DFT results

DFT (r2SCAN) gives Na₃Al₃(BO₃)₄ (F-43c, cubic) a static permittivity of 4.0.
r²SCAN+rVV10 predicts that BaMg₂F₆ (P4/mmm, tetragonal) has a static permittivity of 6.1.
DFT (r2SCAN) gives BaSr₂TiO₅ (Immm, orthorhombic) a static permittivity of 47.7.
r²SCAN+rVV10 predicts that KSbP₂S₆ (P2₁2₁2₁, orthorhombic) has a static permittivity of 21.2.
r²SCAN+rVV10 predicts that CsCuMg₂Te₃ (Ama2, orthorhombic) has a static permittivity of 11.2.
r²SCAN+rVV10 predicts that LiAlI₄ (Pmn2₁, orthorhombic) has a static permittivity of 8.1.
DFT (r2SCAN) predicts that corundum-type Mg4Ta2O9 (P-3c1) has a static permittivity of 11.9. Experiment gives it a static permittivity of 14 (ceramic, at microwave frequency).
PBE+D3 predicts that BeBrCl (C2/m, monoclinic) has a static permittivity of 3.8.
DFT (r2SCAN) predicts that Ca2AlVO6 (C2/m) has a static permittivity of 43.3.
DFT (r2SCAN) predicts that K₂Pb₂O₃ (I2₁3, cubic) has a static permittivity of 9.7.
DFT (r2SCAN) gives BaSiN₂ (C2/c, monoclinic) a static permittivity of 29.2.
DFT (r2SCAN) gives Si₂O(PO₄)₂ (P-1, triclinic) a static permittivity of 6.5.
r²SCAN+rVV10 predicts that CsHgScS₃ (Cmcm, orthorhombic) has a static permittivity of 26.6.
DFT (r2SCAN) gives K₂Te₃ (Pnma, orthorhombic) a static permittivity of 13.1.
r²SCAN+rVV10 predicts that Ba₄OI₃Cl₃ (P6₃mc, hexagonal) has a static permittivity of 8.5.
r²SCAN+D4 predicts that LiGa(CN₂)₂ (C2/m, monoclinic) has a static permittivity of 11.8.
DFT (r2SCAN) predicts that ZnPd(CN)4 (I-4m2) has a static permittivity of 3.6.
r²SCAN+rVV10 gives demicheleite-(I) (BiSI) a static permittivity of 38.5.
r²SCAN+rVV10 predicts that PbBrCl₃ (C2/m, monoclinic) has a static permittivity of 22.4.
r²SCAN+rVV10 predicts that h-BN has a static permittivity of 5.3. In experiments on it, the static permittivity is 4.4 (hexagonal, polycrystal, 293 K, BN ceramic, at 10 kHz).
DFT (r2SCAN) gives Y₂BiPa₃O₁₂ (Cmmm, orthorhombic) a static permittivity of 29.4.
DFT (r2SCAN) predicts that CdAlSbTe (R3m, rhombohedral) has a static permittivity of 11.4.
r²SCAN+rVV10 predicts that Na₂CeSe₃ (Cmmm, orthorhombic) has a static permittivity of 14.8.
DFT (r2SCAN) predicts that CaMg₂Sb₂ (P-3m1, trigonal) has a static permittivity of 15.0.